Task: estimate the PBE result for AlPO4 (space group P21).
Answer: shortest distance from Al to another atom 1.738 Å